DFT results

[RPBE + defect scattering theory] Zr4Al3 (space group P6/mmm), vacancy-O pair (Vac_{Zr}–O_{i}), vacancy on the 2d Zr site (remark: not checked against measurements; only metastable, as the same atoms are lower as a pair): orientationally averaged specific residual resistivity (dilute limit) = 49.2 μΩ cm per at.%
[PBEsol + defect scattering theory] YSi (space group Cmcm), interstitial N next to a vacancy of Y, in a hole beside the vacant site (remark: not checked against measurements; probably only metastable against splitting into two defects): orientationally averaged specific residual resistivity (dilute limit) = 78.3 μΩ cm per at.%
[PBEsol + defect scattering theory] Ru2Si (space group Pnma), vacancy-C pair (Vac_{Ru}–C_{i}), vacancy on the 4c Ru site whose nearest neighbor is Si at 2.45 Å (remark: not checked against measurements): orientationally averaged specific residual resistivity (dilute limit) = 44.9 μΩ cm per at.%
[LAK + defect scattering theory] lanthanum disilicide (space group I41/amd), vacancy-N pair (Vac_{La}–N_{i}) (remark: not checked against measurements): orientationally averaged specific residual resistivity (dilute limit) = 29.0 μΩ cm per at.%
[RPBE + defect scattering theory] Al5Mo (space group R-3c), vacancy-N pair (Vac_{Al}–N_{i}), vacancy on the 12c Al site, in a hole beside the vacant site (remark: not checked against measurements; probably only metastable against splitting into two defects): orientationally averaged specific residual resistivity (dilute limit) = 29.9 μΩ cm per at.%